Simulation summary

Calculations on BaIrAl [P4/nmm] with r²SCAN+rVV10 yield a volume of 24.8 Å³/atom. Calculations on the (1 1 1) face of Ir6Gd2B [Fm-3m, No. 225] with RPBE yield an adsorption energy of N by RPBE of -0.20 eV, an adsorption energy of O by RPBE of -0.08 eV and an adsorption energy of N less that of O by RPBE of -0.12 eV. With r²SCAN, against HSE06's band edges, we obtain for a H interstitial in orthorhombic perovskite calcium hafnium sulfide a defect's deepest level, from the nearer band edge of 0.33 eV, an interstitial hydrogen's donor level below the conduction-band bottom of 0.33 eV and a defect's acceptor level, above the valence-band top of 2.01 eV. With PET-MAD (on structures that it relaxed, not DFT), we obtain for the (01-12) face of AuPt [R-3m, No. 166] a barrier to splitting gaseous H2O by a learned potential, which relaxed the structures of 0.69 eV and a barrier to splitting adsorbed H2O by a learned potential, which relaxed the structures of 1.08 eV. Calculations on the (0001) face of HfAg2Br6 [R-3, No. 148] with r²SCAN+D4 yield an ionization energy of 6.64 eV. Calculations on Zr2Ga2SiTe [Cmcm] with r²SCAN+rVV10 yield an energy of formation of -0.67 eV/atom. Calculations on SnPtAc [P6_3/mmc, No. 194] with r²SCAN+rVV10 yield a density of 10.93 g/cm³, an energy above competing phases of 47 meV/atom, a cohesive energy of 5.52 eV/atom and a states at Fermi level of 0.80 per eV per atom. Calculations on BiTiLi [P4/nmm, No. 129] with r²SCAN+rVV10 yield an energy of formation of -0.39 eV/atom. With HSE06, we obtain for rubidium zirconate (Rb2ZrO3) [Cmcm, No. 63] a calculated least direct gap of 5.24 eV. Calculations on the (11-21) face of Ru3LaSi2 [P6/mmm, No. 191] with r2SCAN yield a surface energy of 1.77 J/m2. With r²SCAN+rVV10, we obtain for the (10-11) surface of Pt2B [P63/mmc] a work function of 5.31 eV. With VASP (PBEsol with hybrid band edges), we obtain for SnSe, doped with 10^19 cm⁻³ Li, grown at 450 °C with anion share 1 and 10^−2.5 bar of hydrogen, annealed at 275 °C a log10 of the holes per cm³ of 19.09, a log10 of the compensating charge per cm³ of 14.52, a log10 of the solubility per cm³ of 19.62 and a supersaturation of -0.173 eV. With our DFT code (PBEsol), we obtain for SiC: 4H-SiC with 2 Al and 1 C added, and 3 Si removed, in charge state −2, structure 25cf6b an energy from the start of -0.41 eV. Calculations on the (0001) face of Pt3Ba [R-3m, No. 166] with r2SCAN yield a work function of 2.27 eV. Calculations on the (110) surface of La3Sc [Pm-3m] with PBE yield a work function of 3.05 eV. Calculations on the H2N–Si(CH2)–NH–Si–H dimer on a surface strained by +1.5% with PBE yield a strain and crowding energy of 1.12 eV per dimer and an ionisation energy of 3.61 eV. With r²SCAN+U ΔSCF, scaled to measurement, we obtain for AlNaK4S4 [I222, No. 23] an estimated energy of Eu²⁺'s lowest 4f-5d absorption of 2.25 eV. Calculations on the (1 0 0) face of Pa3As4 [I-43d, No. 220] (differently terminated) with PBE yield a surface energy of 1.32 J/m2. With VASP (HSE06 single points, Freysoldt), we obtain for four-coordinate vacancy with Sc and Y neighbors in HfO2 (Δμ(O) = −2 eV) (remark: Fermi level 2 eV below the conduction edge) a formation energy of 2.92 eV. With r2SCAN, we obtain for nadorite (PbSbO2Cl) a mean electron mass of 0.33 m_e. With r²SCAN+rVV10, we obtain for YKTe2 [R-3m, No. 166] a density of 4.55 g/cm³, an energy above competing phases of -161 meV/atom and a cohesive energy of 4.23 eV/atom. With r2SCAN, we obtain for SnNiTi2 [P-4m2, No. 115] an energy of formation of -0.39 eV/atom. Calculations on SnCd2Mg6 [P-62m, No. 189] with r2SCAN yield a calculated band gap of 0.00 eV. Calculations on threefold F in HfO2, 3 nm on 1.6 nm of SiO2 with a dipole of −0.2 V with HSE06 trap levels in a Markov noise model with charge-sheet steps yield a log10 of the telegraph noise in µV of 2.26.